compound & case & theory & remark & ¹⁷O NMR quadrupolar coupling parameter C_Q [MHz] \\
\hline
amorphous InGaZnO_x (In/Ga/Zn molar ratio 5/1/6) & O atom (bonded to 1 In, 1 Ga and 1 Zn at 1.82 to 2.10 Å), defect-free, quenched sample 7 & HSE06 on r²SCAN geometries & such values missed their lab check; a learned potential made the glass & 4.46 \\